Simulation summary

| Compound | System | Method | Remark | Result |
|---|---|---|---|---|
| a regular Si atom (as a self-trapping site) near the interface of HfO2/SiO2 on Si(001) (model 2) | 1.6 Å into the amorphous SiO2 from interface 3, the second interface of SiO2 with HfO2, at a site bonded to 4 O, Fermi level at the VBM of Si | r2SCAN | one site in one model; not checked against measurements | formation energy from the neutral site as built (charge 0) 0.00 eV |
| regular O atom (as a self-trapping site) near the interface of amorphous Al2O3 on amorphous InGa3Zn2O8 | 3.8 Å into the amorphous Al2O3 from interface 2, at a site bonded to 2 Al, Fermi level at the VBM of amorphous InGa3Zn2O8 | HSE06 | one site in one model; not checked against measurements | formation energy from the neutral site as built (charge +1) -0.95 eV; formation energy from the neutral site as built (charge 0) 0.00 eV |
| regular Zn atom (as a self-trapping site) near the interface of amorphous Al2O3 on amorphous InGaZn4O7 | 0.4 Å into the amorphous InGaZn4O7 from interface 2, at a site bonded to 4 O, Fermi level at the VBM of amorphous InGaZn4O7 | r2SCAN | one site in one model; not checked against measurements | formation energy from the neutral site as built (charge 0) 0.00 eV |